{"compound": "vacancy on the Si site near the interface of HfO2/SiO2 on Si0.75Ge0.25(001) pseudomorphic to Si", "system": "d = 1.6 Å from interface 4 into Si0.75Ge0.25, bottom (001) face of Si0.75Ge0.25 facing SiO2, 4-fold Si coordination", "method": "TASK", "remark": "one site in one model; one charge is only metastable; the defect moves or rebonds away from this site; includes a wider rearrangement of the stack; the same calculation in HSE06 missed its lab check", "defect transition level (+2/+1) above E_V of Si0.75Ge0.25 [eV]": -0.35}
{"compound": "Ge dangling bond (backed by three Si) with N in place of the Ge near the interface of SiO2 on relaxed Si0.75Ge0.25(001)", "system": "distance from interface 2 into the Si0.75Ge0.25: 0.6 Å", "method": "hybrid DFT (HSE06)", "remark": "one site in one model; one charge is only metastable; this method missed its lab check", "defect transition level (0/-1) above E_V of Si0.75Ge0.25 [eV]": 1.60, "defect transition level (0/-2) above E_V of Si0.75Ge0.25 [eV]": 1.42, "defect transition level (-1/-2) above E_V of Si0.75Ge0.25 [eV]": 1.24}